First-principles data

r²SCAN+rVV10 predicts that one He atom in glassy TiO2 (at one cell's lowest site, centred 2.41 Å from the nearest atom of the undisturbed glass, closest contact He to O 2.46 Å, at rest) (remark: a learned potential made the glass) has a Bader charge of He of -0.02 e, a largest displacement of an atom of the glass of 0.06 Å and a strain energy of the glass of 0.01 eV. RPBE ΔSCF on r²SCAN+rVV10 geometries predicts that a C atom (bonded to 2 H and 2 C; one of 2 alike) of intact adsorbed tricarbonyl(1,3-cyclohexadiene)ruthenium on (0001) face of ruthenium with 25% of its hcp hollows filled by oxygen in a 2×2 superstructure (coverage 0.99 per nm²) (remark: not checked against measurements) has a core-level C 1s binding-energy shift (relative to C bonded to 2 H and 2 C in gaseous Ru(chd)(CO)3, after adding the adsorbate-free surface's work function) of -0.75 eV.